amorphous InGaZnO4 with 6.9 OH per nm², band of the C-C stretch of CH3 bonded to C (mixed with the rock of CH3 bonded to C; antisymmetric N-C stretch of CH2 bonded to C and N; the higher in wavenumber of 2 such; one mode per cell) at the reacting site before the step O-SiH2(NEt2)* + H2O → O-SiH2(OH)* + HNEt2 (earlier: SiH2(NEt2)2 binds at O-H and loses NEt2 as HNEt2), 1.2 nm² cell / PBEsol (remark: not checked against measurements; one small patch, and a learned potential made the glass; rough, from few k-points) / sum of the two in-plane components of the infrared intensity per cell 8.4 km/mol
a-SiO$_{2}$ terminated by OH at an areal density of 4.1 nm⁻², band of the symmetric C-H stretch of CH3 bonded to C (mixed with the antisymmetric C-H stretch of CH2 bonded to C and N; the higher in wavenumber of 2 such; one mode per cell) at the reacting site before the step (O)2Hf(NEtMe)2* + H2O → (O)2Hf(NEtMe)(OH)* + HNEtMe (earlier: Hf(NEtMe)4 binds at O-H and loses NEtMe as HNEtMe, then the grafted group loses NEtMe as HNEtMe to another O-H), slab model with a cell area of 1.5 nm² / r²SCAN+rVV10 (remark: not checked against measurements; one small patch, and a learned potential made the glass) / infrared intensity I$_{⊥}$ (per cell, field perpendicular to the surface plane) 6.7 km/mol
silicon (001) (clean, 2x1 reconstruction), band of the wag of H bonded to two Si (mixed with the rock of SiH2 bonded to Ge and Si; wag of SiH2 bonded to Si; one mode per cell) at the reacting site after the step Si2H6(g) → Si2H5* + H* (at the two atoms of one dimer (bare Si and bare Ge)), slab model with a cell area of 2.4 nm² / r²SCAN+rVV10 (remark: not checked against measurements; the product may have lower forms) / infrared intensity I$_{⊥}$ (per cell, field perpendicular to the surface plane) 1.9 km/mol
amorphous Si3N4 with 4.3 NH2 and 4.3 NH per nm², band of the antisymmetric N-H stretch of weakly hydrogen-bonded NH2 bonded to Si (one mode per cell) at the reacting site after the step N-H* + SiMe3(NMe2) → N-SiMe3* + HNMe2, 1.2 nm² cell / rev-vdW-DF2 (remark: not checked against measurements; one small patch, and a learned potential made the glass; the product may have lower forms) / infrared intensity I$_{⊥}$ (per cell, field perpendicular to the surface plane) 0.9 km/mol
a-HfO$_{2}$ terminated by OH at an areal density of 6.7 nm⁻², band of the bend of OH bonded to two Hf (the 2nd highest in wavenumber of 5 such; one mode per cell) at the reacting site after the step O-H* + O-HfCl3* → (O)2HfCl2* + HCl (earlier: HfCl4 binds at O-H and loses Cl as HCl), slab model with a cell area of 1.2 nm² / r²SCAN+rVV10 (remark: not checked against measurements; one small patch, and a learned potential made the glass; the product may have lower forms) / infrared intensity I$_{⊥}$ (per cell, field perpendicular to the surface plane) 1.9 km/mol
bare Rh(111), band of the antisymmetric Rh-C stretch of C bonded to O and three Rh (mixed with the skeletal bend at C bonded to O and three Rh; skeletal bend at Rh bonded to C and 9 Rh; 2 modes per cell) at the reacting site after the step CoCp(CO)2 → Co(C5H5)(CO)* + CO*, 1.0 nm² cell / rev-vdW-DF2 (remark: not checked against measurements; the product may have lower forms) / infrared intensity I$_{⊥}$ (per cell, field perpendicular to the surface plane) 0.0 km/mol
hydroxylated α-Al$_{2}$O$_{3}$(0001) slab bearing 15.3 bridging OH per square nanometer of surface, band of the antisymmetric Al-O stretch of OH bonded to three Al (mixed with the skeletal bend at Al bonded to six O; one mode per cell) at the reacting site after the step O-SiMe3* + AlMe3 → O-AlMe2* + SiMe4 (earlier: SiMe3(NMe2) binds at O-H and loses NMe2 as HNMe2), slab model with a cell area of 1.4 nm² / PBEsol (remark: not checked against measurements; the product may have lower forms; less sure, as it couples to atoms that were held; rough, from few k-points) / sum of the two in-plane components of the infrared intensity per cell 240 km/mol